Crystal & Symmetry & System & Method & Remark & C_Q(⁶⁷Zn) [MHz] & N↑ − N↓ in the atom's Voronoi cell [electrons] \\
\hline
wurtzite ZnO & P63mc & S on O's site next to a vacancy of Zn, charge -1, spin 1/2, about Cs symmetry, nucleus: Zn with 4 O at 1.90 to 2.03 Å, 4.14 Å from the atom with the most spin, mean of 2 alike & r2SCAN on HSE06 geometries & this charge is never the stable one & -14.2 & 0.004 \\